Compound  Case  Method  Remark  Bader charge of the molecule [e]  Share of the free molecule's spin that stays on it  Bond length in the molecule [Å]  Largest displacement of an atom of the glass [Å]  Strain energy of the glass [eV]
amorphous Na2Si2O5  one triplet O2 molecule, at one cell's lowest site, centred 2.37 Å from the nearest atom of the undisturbed glass, closest contact O to Na 2.58 Å, at rest  r2SCAN+rVV10  a learned potential made the glass; bonds of the glass change; the search can miss sites where the gas takes an electron or reacts  -0.08  0.98  1.228  0.60  0.06